DFT results

Calculations on the band of the rock of CH2 bonded to C and Ru (mixed with the wag of CH2 bonded to C and Ru; one mode per cell) at the reacting site after the step O-H* + Ru(EtCp)(dmpd) → O-Ru(dmpd)* + EtCpH (dmpd = 2,4-dimethylpentadienyl) on OH-terminated α-cristobalite SiO2(101) with 4.9 single Si-OH groups per nm² (1.6 nm² cell) with DFT-PBEsol (remark: such values missed their lab check in r2SCAN+rVV10; the product may have lower forms) yield a harmonic wavenumber of 988 cm-1.